Simulation summary

Within DFT-PBEsol, substitutional Si on the Al site in iron aluminum germanide (Fe7Al4Ge6) (space group Im-3m) (1 in 8) is found to have a DOS within ~0.4 eV of EF of 0.609 states/eV per atom, a spin polarisation near the Fermi level of -63.09 %, a total spin magnetic moment of the cell of 16.43 Bohr magnetons and a maximum local spin moment of 1.667 Bohr magnetons.
the La-Pt-Zn compound LaPt2Zn2 (space group P2/m) was studied in DFT-r2SCAN, where its DOS within ~0.4 eV of EF equals 0.450 states/eV per atom.
the Nb-Ir compound NbIr3 (space group P6_3/mmc) was studied in DFT (LDA), where its DOS within ~0.4 eV of EF equals 0.429 states/eV per atom.
Within DFT-HSE06, Chevrel-phase SrMo6S8 is found to have a DOS within ~0.4 eV of EF of 0.372 states/eV per atom.
Within optB88-vdW, neutral Au on the Pd site (site 2 of 5) in Nb-Pd-Au compound NbPd14Au (space group P4/mmm) (32-atom cell) is found to have a DOS within ~0.4 eV of EF of 1.051 states/eV per atom.
Within DFT-PBEsol, Ti2VIr2CoAl2 (space group P-4m2) is found to have a DOS within ~0.4 eV of EF of 0.523 states/eV per atom, a spin polarisation near the Fermi level of -21.04 % and a maximum local spin moment of 1.845 Bohr magnetons.
Within DFT-PBEsol, neutral H at an interstitial site in zirconium ruthenium silicide (Zr3Ru2Si4) (space group C2/m) (27-atom cell) is found to have a DOS within ~0.4 eV of EF of 0.500 states/eV per atom.
Within HISS, neutral Ni on the Al site (next to 3 Ni) in Ni-Ag-Al compound NiAgAl3 (space group R3m) (35-atom cell) is found to have a DOS within ~0.4 eV of EF of 0.334 states/eV per atom.